* Pd2AsSe in P2_1/c, monoclinic: DFT-r2SCAN density 8.38 g/cm3, energy above the lowest-energy combination of other phases 50 meV per atom, cohesive energy 3.73 eV/atom, electronic density of states at the Fermi level N(E_F) 0.46 per eV per atom
* ZnBe3Te4 in I-42m, tetragonal: DFT-r2SCAN density 5.21 g/cm3, energy above the lowest-energy combination of other phases 10 meV per atom, cohesive energy 3.22 eV/atom